TaMoFe4 [F-43m] / DFT-r2SCAN / bare Drude plasma energy 3.10 eV / first (lowest) plasmon energy 9.78 eV / solar absorptance of an opaque sample 38 % / luminous transmittance of a 10 nm thick film 14 % / mean imaginary part of the interband dielectric function from 800 to 2500 nm 62
Ca3PtIn3Si2 [P-62m] / DFT-r2SCAN / average QTAIM atomic volume of Ca 14.0 Å³ / average QTAIM atomic volume of Pt 28.8 Å³ / average QTAIM atomic volume of In 23.4 Å³ / average QTAIM atomic volume of Si 30.7 Å³
MgNi2Sn4 [R-3m] / DFT-r2SCAN / density of states at the Fermi level with spin-orbit coupling 0.33 per eV per atom
Sr2FeSbO6 [I4/m] / GW (G0W0@r2SCAN) / calculated minimum direct band gap 3.07 eV / calculated band gap with SOC 3.08 eV / Z(VBM) 0.73 / quasiparticle renormalization factor Z at the CBM 0.65